Calculated properties

| Compound | System | Functional | Remark | Result |
|---|---|---|---|---|
| amorphous Al2O3 with 7.2 OH per nm² | tricarbonyl(trimethylenemethane)ruthenium adsorbed on a full inhibitor layer of butylphosphonic acid (bound by BuPO3H2 + OH* → PC4H10O3* + H2O; 5.4 per nm²), less one molecule per cell,, 1.11 nm² cell | transition-state theory on r2SCAN+rVV10 | not checked against measurements; one patch of a glass that a learned potential made; the reference layer relaxed to a lower form; the slab has a lower form; with estimated vibrations | Arrhenius activation energy for molecular desorption (250 °C) 0.48 eV; log10 of the prefactor of molecular desorption in s⁻¹ at 250 °C 17.6; log10 k_des (k_des in s⁻¹) for desorption of the intact molecule at 150 °C 11.8; log10 k_des (k_des in s⁻¹) for desorption of the intact molecule at 250 °C 12.9 |
| amorphous SiO2 with 4.1 OH per nm² | tricarbonyl(trimethylenemethane)ruthenium adsorbed on a full inhibitor layer of acetic acid (bound by AcOH + OH* → C2H3O2* + H2O; 3.4 per nm²), 1.45 nm² cell | transition-state theory on r2SCAN+rVV10 | not checked against measurements; one patch of a glass that a learned potential made; the slab has a lower form; with estimated vibrations | Arrhenius activation energy for molecular desorption (250 °C) 0.50 eV; log10 of the prefactor of molecular desorption in s⁻¹ at 250 °C 17.6; log10 k_des (k_des in s⁻¹) for desorption of the intact molecule at 150 °C 11.6; log10 k_des (k_des in s⁻¹) for desorption of the intact molecule at 250 °C 12.8 |
| clean W(110) surface | triisobutylaluminium adsorbed, 1.48 nm² cell | transition-state theory on optB88-vdW//r2SCAN+rVV10 | not checked against measurements | Arrhenius activation energy for molecular desorption (250 °C) 2.60 eV; log10 k_des (k_des in s⁻¹) for desorption of the intact molecule at 150 °C -9.8; log10 k_des (k_des in s⁻¹) for desorption of the intact molecule at 250 °C -3.8; log10 k_des (k_des in s⁻¹) for desorption of the intact molecule at 350 °C 0.2; log10 k_des (k_des in s⁻¹) for desorption of the intact molecule at 450 °C 3.0 |
| OH/NH-covered β-Si3N4(0001), with 6.0 OH nm⁻² and 6.0 NH nm⁻² | (1,3-cyclohexadiene)(p-cymene)ruthenium adsorbed, 1.50 nm² cell | transition-state theory on rev-vdW-DF2//r2SCAN+rVV10 | not checked against measurements; the slab has a lower form | Arrhenius activation energy for molecular desorption (250 °C) 0.59 eV; log10 k_des (k_des in s⁻¹) for desorption of the intact molecule at 150 °C 11.6; log10 k_des (k_des in s⁻¹) for desorption of the intact molecule at 250 °C 12.9 |
| clean Ru(0001) surface | HfCl4 adsorbed on a full inhibitor layer of ethanol (bound by EtOH → C2H5O* + ½ H2; 5.7 per nm²), less one molecule per cell,, 1.57 nm² cell | transition-state theory on optB88-vdW//r2SCAN+rVV10 | not checked against measurements; the inhibitors move aside, over an unknown barrier; with estimated vibrations | Arrhenius activation energy for molecular desorption (250 °C) 2.22 eV; log10 k_des (k_des in s⁻¹) for desorption of the intact molecule at 150 °C -8.9; log10 k_des (k_des in s⁻¹) for desorption of the intact molecule at 250 °C -3.8; log10 k_des (k_des in s⁻¹) for desorption of the intact molecule at 350 °C -0.4 |
| non-crystalline HfO2 with 6.7 surface OH groups per square nanometer | tricarbonyl(trimethylenemethane)ruthenium adsorbed, 1.19 nm² cell | transition-state theory on rev-vdW-DF2//r2SCAN+rVV10 | not checked against measurements; one patch of a glass that a learned potential made | Arrhenius activation energy for molecular desorption (250 °C) 0.57 eV; log10 k_des (k_des in s⁻¹) for desorption of the intact molecule at 150 °C 10.1; log10 k_des (k_des in s⁻¹) for desorption of the intact molecule at 250 °C 11.5; log10 k_des (k_des in s⁻¹) for desorption of the intact molecule at 350 °C 12.4; log10 k_des (k_des in s⁻¹) for desorption of the intact molecule at 450 °C 13.0 |